Calculated properties

r²SCAN gives ScZr6In (space group P-6m2) a calculated energy band gap of 0.00 eV.

r²SCAN gives NiGeAs (space group Pmn21, #31) a calculated energy band gap of 0.00 eV.

HSE06 predicts that Ce2(SeO3)3 (space group Pnma, #62) has a calculated energy band gap of 3.87 eV.

HSE06 gives C6H4N2O10Zn (space group C2/c) a calculated energy band gap of 3.08 eV.

r²SCAN predicts that Na3Mn3CrSe8 (space group R-3m, #166) has a calculated energy band gap of 0.00 eV.

r2SCAN+rVV10 gives YSbBr6 (space group C2, #5) a calculated energy band gap of 3.28 eV.

HSE06 gives Sr2Ag(BO3)2 (space group C2/m, #12) a calculated energy band gap of 2.06 eV.

r²SCAN gives La3Ag2 (space group P4/mmm, #123) a calculated energy band gap of 0.00 eV.